Calculated properties

## pyrochlore In2Si2O7
PBEsol results
static dielectric constant: 19.3

## HgCd2SSe2 in P3m1
r2SCAN results
average volume per atom: 27.9 A^3/atom

## Mg8Sr3Er in P-4m2
PBEsol results
remark: doubtful: the run may have ended in a false, metastable or unconverged electronic or spin state
formation energy from the elements: -0.10 eV/atom

## Ba2Pt3 in R-3m
BEEF-vdW results
theoretical energy band gap: 0.00 eV

## InAu in P4/nmm
HSE06 results
average volume per atom: 21.2 A^3/atom

## AgSrSi in P63/mmc
HSE06 results
compression modulus: 53 GPa

## TiBaS3 in R-3c
r2SCANh results
theoretical minimum direct energy gap: 0.750 eV
measured: TiBaS3 (hexagonal, P63cm): band gap 0.3 eV (approximate value)

## InZrLiCa in F-43m
MS2 results
remark: doubtful: it includes the strain energy of another functional's geometry
formation energy from the elements: -0.04 eV/atom

## Ir3RuHf2Y2 in I4mm
PBEsol results
average volume per atom: 18.1 A^3/atom

## SnHgAg2S2Se2 in Fmm2
r2SCAN results
lattice parameter a: 8.227 angstrom
b lattice parameter: 8.457 angstrom
cell length c: 12.14 angstrom
ρ: 5.954 g/cm³
avg. NN distance r_NN: 2.511 angstrom
shortest Hg nearest-neighbour distance: 2.617 angstrom

## NbGaO4 in I-4, uniaxially strained by -1% along [110]
evGW0@PBEsol results
theoretical minimum direct energy gap: 7.323 eV

## ZnInMgSr in R3m, lattice parameters set to SrMgAgZn values
PBEsol results
basal-plane resistivity scaling figure of merit (ρ_0λ): 13.84 10⁻¹⁶ Ω m²
ρλ figure of merit for c-axis transport: 17.91 10⁻¹⁶ Ω m²

## GaIrRuTi in F-43m
rSCAN results
average volume per atom: 14.0 A^3/atom

## Nb3HfP2 in I4mm
HSE06 results
remark: doubtful: it includes the strain energy of another functional's geometry
formation energy from the elements: -0.93 eV/atom

## CaPb4Se3S2 in Cm
PET-OMat-S (machine-learned potential) results
shear modulus (VRH average): 25.89 GPa
modulus of elasticity (Hill average): 66.01 GPa
maximum zone-centre vibrational frequency of the computational cell: 193.2 cm⁻¹
mixing enthalpy with respect to I4/m CaPb4S5 and I4/m CaPb4Se5: 7.031 meV atom⁻¹
ν_VRH: 0.275
longitudinal sound velocity v_l (polycrystalline): 3.481 km/s

## SrBaSe2O6 in R-3, uniaxially strained by +1% along [1-100]
PBEsol results
average volume per atom: 17.6 A^3/atom